First-principles data

Task: estimate the r2SCAN+rVV10 result for a Si atom (bonded to N and 3 C) of gaseous (diethylamino)trimethylsilane (SiMe3(NEt2)) (isolated molecule).
Answer: bond length Si-N 1.73 Å, shortest bond length Si-C 1.87 Å and longest bond length Si-C 1.88 Å

Task: estimate the r2SCAN+rVV10 result for a Si atom (bonded to N and 3 C; one of 2 alike) of intact adsorbed SiMe3(NHSiMe3) on hydroxylated m-HfO2(-111) slab with 2.3 singly coordinated and 2.3 bridge-bonded OH groups per nm² of surface (adsorbed at a surface density of 0.76 × 10¹⁴ per cm²).
Answer: bond length Si-N 1.81 Å, shortest bond length Si-C 1.87 Å, longest bond length Si-C 1.88 Å and height above the adsorbate-free surface's top heavy atom 1.8 Å